We ran HSE06 ΔSCF on r²SCAN+rVV10 geometries on a surface Hf atom (bonded to 6 O and H; 1.6 Å below the adsorbate-free surface's top heavy atom; one of 2 alike) beside intact adsorbed SiH3(NiPr2) on HfO2(-111) (monoclinic, hydroxylated, 2.3 terminal OH nm⁻² + 2.3 bridging OH nm⁻²) (adsorption density 0.76 nm⁻²) (remark: its lab check passed, but had no case like this; less sure for a transition metal in a compound) and found that its core-level Hf 4f7/2 binding-energy shift (relative to the substrate's own line) is 0.06 eV.